NbSe2, two-dimensional structure, uniaxially strained by +2% along a shortest lattice vector by DFT (PBE) → electronic density of states near the Fermi level (within about 0.2 eV) 0.693 states/eV per atom, E_strained − E_unstrained 2.428 meV per atom, uniaxial stress (tension positive) 1.220 N/m
ordered Sn0.25Si0.25Ge0.5 (P3m1), +2% (0001) biaxial strain by DFT-LDA → electronic density of states near the Fermi level (within about 0.2 eV) 0.056 states/eV per atom, E_strained − E_unstrained 9.039 meV per atom, average in-plane normal stress (+ tensile, − compressive) 2.989 GPa
rock-salt InAs (Fm-3m) by DFT-LDA → electronic density of states near the Fermi level (within about 0.2 eV) 0.570 states/eV per atom, Fermi velocity averaged over the Fermi surface 8.597 10⁵ m/s
Sc3Al (P6_3/mmc) by DFT (PBEsol) → electronic density of states near the Fermi level (within about 0.2 eV) 1.563 states/eV per atom
NbMoSe4, two-dimensional structure, strained +0.8% along both in-plane axes by GFN1-xTB (tight binding) → electronic density of states near the Fermi level (within about 0.2 eV) 0.731 states/eV per atom, E_strained − E_unstrained 1.077 meV per atom, mean in-plane stress (σ_xx + σ_yy)/2 (negative in compression) 0.595 N/m
Ga2NAs (P3m1), uniaxially strained by +2% along [11-20] by RPBE → electronic density of states near the Fermi level (within about 0.2 eV) 0.131 states/eV per atom
MoNiCuAl (Pmmm), +1% (001) biaxial strain by DFT (PBEsol) → electronic density of states near the Fermi level (within about 0.2 eV) 1.056 states/eV per atom, Fermi velocity averaged over the Fermi surface 2.495 10⁵ m/s, E_strained − E_unstrained 1.827 meV per atom, average in-plane normal stress (+ tensile, − compressive) 2.123 GPa
RuRhNiAl3 (P4mm) by DFT (PBE) → electronic density of states near the Fermi level (within about 0.2 eV) 0.281 states/eV per atom, directionally averaged bare plasma frequency 4.299 eV, ħω_p,ab 4.524 eV, Drude ħω_p (c-axis component) 3.808 eV, directionally averaged resistivity–mean free path product 16.73 10⁻¹⁶ Ω m², ρλ figure of merit for basal-plane transport 14.23 10⁻¹⁶ Ω m²